DFT results

formula; system; theory; remark; log k (base 10, s⁻¹) referenced to the adsorbed state, T = 800 °C
hydrogen-passivated silicon (110) surface outside the reaction site; reaction SiH4(g) → SiH3* + H* (dissociative adsorption) at two bonded surface atoms (bare Si and bare Si), 1.25 nm² surface cell; transition-state theory on rev-vdW-DF2//r2SCAN+rVV10; r2SCAN+rVV10 missed its lab check on barriers; 10.0